Calculated properties

Task: estimate the r2SCAN+rVV10 result for KLaTe2 in R-3m.
Answer: density ρ 4.69 g/cm3, energy above the convex hull of competing phases -90 meV per atom and atomisation energy per atom 4.28 eV/atom

Q: What does DFT-PBEsol give for barium nickel copper phosphide (BaNiCuP$_2$) in I$\bar{4}$m2, tetragonal?
A: The density ρ is 5.93 g/cm3 and the electronic density of states at the Fermi level N(E$_F$) is 0.64 per eV per atom.

Q: What does r2SCAN+rVV10 give for sodium copper gold arsenide (Na$_4$CuAuAs$_2$) in Pmma, orthorhombic?
A: The density ρ is 4.89 g/cm3, the energy above the convex hull of competing phases is 20 meV per atom and the atomisation energy per atom is 2.82 eV/atom.

In experiments on TlInSe2 (tetragonal, I4/mcm), the density is 7.18 g/cm³ (single crystal, 293 K).
Q: What does r2SCAN+rVV10 give for TlInSe2 in R-3m?
A: The density ρ is 7.42 g/cm3, the energy above the convex hull of competing phases is 16 meV per atom and the atomisation energy per atom is 3.25 eV/atom.

Q: What does r2SCAN+rVV10 give for lithium chlorite in P4$_2$/ncm, tetragonal?
A: The density ρ is 2.26 g/cm3, the energy above the convex hull of competing phases is 251 meV per atom and the atomisation energy per atom is 3.00 eV/atom.

As measured, Na3VO4 (cubic) has a density of 2.722 g/cm³.
Q: What does DFT-r2SCAN give for Na3VO4 in P21?
A: The density ρ is 2.79 g/cm3, the energy above the convex hull of competing phases is 13 meV per atom and the atomisation energy per atom is 4.74 eV/atom.

Task: estimate the DFT-r2SCAN result for NaBi$_3$O$_4$Br$_2$ in Amm2, orthorhombic.
Answer: density ρ 7.38 g/cm3, energy above the convex hull of competing phases -28 meV per atom and atomisation energy per atom 3.62 eV/atom

Q: What does DFT-r2SCAN give for barium chromium selenide (BaCrSe$_2$) in Cmcm, orthorhombic?
A: The density ρ is 4.99 g/cm3 and the atomisation energy per atom is 4.17 eV/atom.

Task: estimate the DFT-r2SCAN result for KNa2AuO2 in Pnnm.
Answer: density ρ 4.86 g/cm3, energy above the convex hull of competing phases -22 meV per atom and atomisation energy per atom 3.23 eV/atom

Q: What does DFT-PBEsol give for palladium titanium telluride (Pd$_2$TiTe$_2$) in P$\bar{4}$m2, tetragonal?
A: The density ρ is 7.51 g/cm3.

Q: What does r2SCAN+rVV10 give for Ba3B2Se6 in C2/c?
A: The density ρ is 4.87 g/cm3 and the atomisation energy per atom is 4.63 eV/atom.

Q: What does DFT-PBE give for YAu2Al in P63/mmc?
A: The density ρ is 10.36 g/cm3, the energy above the convex hull of competing phases is 11 meV per atom, the atomisation energy per atom is 4.20 eV/atom and the electronic density of states at the Fermi level N(E$_F$) is 0.50 per eV per atom.

Task: estimate the DFT-r2SCAN result for ZnCH2F4 in F-43m.
Answer: density ρ 2.86 g/cm3 and atomisation energy per atom 3.73 eV/atom

As measured, K2O (Fm-3m) has a density of 2.32 g/cm³ (CaF2 type) and a cohesive energy of 2.72 eV per atom (heats of formation).
Q: What does DFT-r2SCAN give for antifluorite K2O in Fm-3m?
A: The density ρ is 2.43 g/cm3, the energy above the convex hull of competing phases is -194 meV per atom and the atomisation energy per atom is 2.68 eV/atom.

Task: estimate the r2SCAN+rVV10 result for Rb$_2$(NO$_2$)I in Cm, monoclinic.
Answer: density ρ 3.22 g/cm3, energy above the convex hull of competing phases 22 meV per atom and atomisation energy per atom 3.51 eV/atom

Q: What does DFT-r2SCAN give for thorium iron phosphide (ThFe$_2$P$_2$) in I4/mmm, tetragonal?
A: The density ρ is 8.79 g/cm3, the energy above the convex hull of competing phases is 40 meV per atom, the atomisation energy per atom is 5.27 eV/atom and the electronic density of states at the Fermi level N(E$_F$) is 0.40 per eV per atom.

Task: estimate the DFT-r2SCAN result for Mo$_3$Re intermetallic in Pmm2, orthorhombic.
Answer: density ρ 12.64 g/cm3, energy above the convex hull of competing phases 61 meV per atom, atomisation energy per atom 6.06 eV/atom and electronic density of states at the Fermi level N(E$_F$) 0.80 per eV per atom

Experiment gives CaWO4 (I41/a) a density of 6.12 g/cm³ (293 K).
Q: What does DFT-r2SCAN give for CaWO4 in I41/a?
A: The density ρ is 6.13 g/cm3, the energy above the convex hull of competing phases is -135 meV per atom and the atomisation energy per atom is 6.44 eV/atom.

Task: estimate the DFT-r2SCAN result for barium lead zirconium oxide (Ba$_2$PbZrO$_6$) in R32, rhombohedral.
Answer: density ρ 7.28 g/cm3, energy above the convex hull of competing phases -1 meV per atom and atomisation energy per atom 5.72 eV/atom

Q: What does r2SCAN+rVV10 give for LuSbTe in P4/nmm, tetragonal?
A: The density ρ is 8.79 g/cm3, the energy above the convex hull of competing phases is 6 meV per atom, the atomisation energy per atom is 4.43 eV/atom and the electronic density of states at the Fermi level N(E$_F$) is 0.16 per eV per atom.

Q: What does DFT-r2SCAN give for bismuth nickel telluride (BiNiTe) in P2$_1$3, cubic?
A: The density ρ is 9.70 g/cm3, the energy above the convex hull of competing phases is 18 meV per atom, the atomisation energy per atom is 3.21 eV/atom and the electronic density of states at the Fermi level N(E$_F$) is 0.55 per eV per atom.

When PbSe (rock salt, Fm-3m) is measured, the density is 8.26 g/cm³.
Q: What does rev-vdW-DF2 give for lead monoselenide in Cmcm, orthorhombic?
A: The density ρ is 8.26 g/cm3 and the energy above the convex hull of competing phases is 47 meV per atom.

Q: What does r2SCAN+rVV10 give for Y$_2$HTe$_2$ in P$\bar{6}$m2, hexagonal?
A: The density ρ is 6.18 g/cm3, the energy above the convex hull of competing phases is 3 meV per atom and the atomisation energy per atom is 4.66 eV/atom.

Task: estimate the r2SCAN+rVV10 result for bismuth cadmium telluride (Bi$_4$CdTe$_7$) in P$\bar{3}$m1, trigonal.
Answer: density ρ 7.55 g/cm3, energy above the convex hull of competing phases 10 meV per atom and atomisation energy per atom 2.72 eV/atom

Experiment gives Pt2Si (α, ZrH2 type, I4/mmm) a density of 15.196 g/cm³ (at 34 at.% Si, X-ray density).
Task: estimate the r2SCAN+rVV10 result for diplatinum silicide in Fm$\bar{3}$m, cubic.
Answer: density ρ 15.16 g/cm3, atomisation energy per atom 6.42 eV/atom and electronic density of states at the Fermi level N(E$_F$) 0.654 per eV per atom

As measured, Ag3CuS2 (jalpaite, I41/amd) has a density of 6.93 g/cm³.
Task: estimate the DFT-r2SCAN result for silver copper sulfide (Ag$_3$CuS$_2$) in Pmmn, orthorhombic.
Answer: density ρ 6.17 g/cm3, energy above the convex hull of competing phases 27 meV per atom and atomisation energy per atom 3.20 eV/atom

Q: What does r2SCAN+rVV10 give for K5AgBi2 in R-3m?
A: The density ρ is 3.93 g/cm3, the energy above the convex hull of competing phases is 1 meV per atom and the atomisation energy per atom is 2.06 eV/atom.

Q: What does DFT-r2SCAN give for rubidium sodium germanide (Rb$_3$NaGe$_4$) in Cmcm, orthorhombic?
A: The density ρ is 3.56 g/cm3, the energy above the convex hull of competing phases is 13 meV per atom and the atomisation energy per atom is 2.62 eV/atom.

Task: estimate the DFT-r2SCAN result for LaOS in C2/m, monoclinic.
Answer: density ρ 5.29 g/cm3 and energy above the convex hull of competing phases 36 meV per atom

Task: estimate the r2SCAN+rVV10 result for cadmium aluminum fluoride (CdAlF$_5$) in Immm, orthorhombic.
Answer: density ρ 4.30 g/cm3, energy above the convex hull of competing phases 41 meV per atom and atomisation energy per atom 4.63 eV/atom

Q: What does r2SCAN+D4 give for AuAsSe in Pca2$_1$, orthorhombic?
A: The density ρ is 8.28 g/cm3.

In the lab, LiBF4 (orthorhombic) shows a density of 1.967 g/cm³.
Q: What does DFT-r2SCAN give for lithium borofluoride in Cmcm, orthorhombic?
A: The density ρ is 2.53 g/cm3, the energy above the convex hull of competing phases is 8 meV per atom and the atomisation energy per atom is 5.05 eV/atom.